Crystal & Symmetry & Method & E_f [eV atom⁻¹] \\
\hline
Pb₂Zn₂TeSe₃ & Fmm2 & LDA & -0.3 \\